DFT results

With r²SCAN, we obtain for a CeAlSi2(10-12) slab in P-3m1 a WF of 3.53 eV. Calculations on a CaCr4C4(100) slab in I4/m with r²SCAN yield a WF of 2.64 eV. With r²SCAN, we obtain for a MnNi2(311) slab in Cmmm a WF of 4.59 eV. Calculations on a Sc2Au(101) slab in Pnma with r²SCAN yield a WF of 3.58 eV.